Sb adatom on a freestanding 2H-MoSe₂ monolayer by DFT-HSE06 → thermodynamically stable charge state with the Fermi level at mid-gap 0.00 e, most positive stable charge state 1 e, most negative stable charge state 0.00 e
Ag adatom on a freestanding 2H-WSe₂ monolayer by r2SCAN+rVV10 → thermodynamically stable charge state with the Fermi level at mid-gap 0.00 e